Computed values

formula  symmetry  case  functional  remark  result
amorphous Ga-Zn oxide (Ga:Zn = 2:1)  -  O atom (bonded to 2 Ga and 1 Zn; 3.78 Å from the defect) at interstitial H (charge +1; as a hydroxyl; nearest metals Zn at 2.3 Å, Ga at 2.4 Å, Zn at 2.5 Å, Ga at 2.7 Å and Ga at 3.2 Å)  r2SCAN meta-GGA  not checked against measurements; a learned potential made the glass; includes a lasting rearrangement of the glass; without the cell's charged background, about 0.2 eV higher per unit of positive charge; with the core hole its sign may differ  initial-state chemical shift of the O 1s binding energy from its mean in the defect-free film -0.05 eV; initial-state O 1s core-level binding energy shift relative to the same atom in the defect-free structure -0.07 eV
otherwise clean GaP(110)  -  reaction C2H5* + H* → C2H6(g) (recombinative desorption) at two bonded surface atoms (Ga-C2H5 and P-H), 1.25 nm² cell  transition-state theory on r2SCAN+rVV10  this method missed its lab check on barriers; a higher saddle may lie on the way  log₁₀ k at 400 °C (barrier crossing, k in s⁻¹) 0.0; log₁₀ k at 550 °C (barrier crossing, k in s⁻¹) 2.3; log₁₀ k at 700 °C (barrier crossing, k in s⁻¹) 3.9
the aqueous conversion of [Ca(NO3)(OH)(H2O)5] (distorted pentagonal bipyramidal, singlet, ligand bound by 1 O) to [Ca(NO3)(OH)(H2O)4] (capped trigonal prismatic, singlet, ligand bound by 2 O)  -  balanced by liquid water; ligand, in any protonation state: nitrate  LC-ωPBE-D3(BJ)/SMD//B3LYP-D4 with no outer waters  not checked against measurements  standard-state Gibbs free energy change (25 °C) -2.7 kJ mol⁻¹
reaction TiCpCl3(g) + 7 SiH2I2(g) → TiSi2(s) + CpH(g) + 7/2 SiI4(g) + 3/2 SiCl2(g) + 13/2 H2(g)  -  -  ωB97M(2) with measured sublimation enthalpies and rev-vdW-DF2's formation energy of the solid  the same calculation in ωB97M-V missed its lab check  change in enthalpy on reaction, ΔH, at 298 K 2.45 eV
pristine Pt(111)  -  O atom (bonded to Ru, and to Pt of the surface; one of 3 alike) of intact adsorbed RuO4, coverage = 0.94/nm2  RPBE ΔSCF on r2SCAN+rVV10 geometries  its lab check passed, but had no case like this  O 1s core-level binding energy relative to E$_{F}$ (calibrated against one experimental peak) 529.79 eV
amorphous indium zinc oxide with an atomic In:Zn ratio of 1:5  -  Zn atom (bonded to 5 O; to 4 O without the defect; 2.91 Å from the defect) at an O vacancy (charge +2; the missing O was bonded to 4 Zn; nearest metals Zn at 1.7 Å, Zn at 2.4 Å, Zn at 2.7 Å, Zn at 2.9 Å and In at 3.1 Å)  r2SCAN meta-GGA  such values missed their lab check; a learned potential made the glass; includes a lasting rearrangement of the glass  ⁶⁷Zn quadrupolar coupling constant C_Q 14.3 MHz; η$_{Q}$ 0.50
bond scission in Si$_{3}$H$_{8}$* yielding SiH$_{3}$SiHSiH$_{3}$* + H* on Si-terminated Mo$_{3}$Si(110) after adsorption of an additional 8.9 Si atoms nm⁻²  -  slab cell with a surface area of 1.35 nm²  rev-vdW-DF2  this method missed its lab check on clean surfaces' barriers; the barrier may be too low, as DFT didn't follow the whole path  forward activation barrier from the adsorbed reactant 0.25 eV; transition-state energy relative to the separately adsorbed products 1.22 eV; energy of the activated complex relative to the reactant in the gas phase -0.34 eV
β-gallium(III) oxide  No. 12  Li$_\text{Ga}$-Li$_\text{i}$ pair, defect charge -1, Ga site with CN = 6, host d(Ga–O) = 1.94–2.08 Å  r2SCAN meta-GGA  -  q$_{Bader}$(O) averaged over 2 atoms 1.8 Å from the defect center -1.35 e; atoms-in-molecules (AIM) charge of one oxygen atom 1.9 Å from the defect's center -1.34 e; q$_{Bader}$(O) averaged over 3 atoms 2.5 Å from the defect center -1.32 e; atoms-in-molecules (AIM) charge of one oxygen atom 3.0 Å from the defect's center -1.34 e; Ga Bader charge averaged over 3 atoms of the type with the lower signed value among 2 types 3.0 Å from the defect center 1.88 e; mean Bader charge on the 2 Ga atoms in the higher-valued of 2 groups at 3.0 Å from the defect centre 2.00 e